Calculated properties

When RuSeS in Pmn21 is calculated with r²SCAN shifted to the HSE06 gap, the refractive index in the long-wavelength limit is 3.72, the ε∞ is 13.8, the index of refraction n for 589 nm light is 4.59, the static electronic birefringence is 0.283, the birefringence value (Δn) at λ = 589 nm is 0.770 and the lowest photon energy with direct absorption coefficient α_dir ≥ 1 μm⁻¹ is 2.11 eV. When DyH2I in R-3m, No. 166 is calculated with r²SCAN+rVV10 shifted to the HSE06 gap, the refractive index in the long-wavelength limit is 2.42, the ε∞ is 5.84, the index of refraction n for 589 nm light is 2.61, the static electronic birefringence is 0.086, the birefringence value (Δn) at λ = 589 nm is 0.182 and the lowest photon energy with direct absorption coefficient α_dir ≥ 1 μm⁻¹ is 2.68 eV.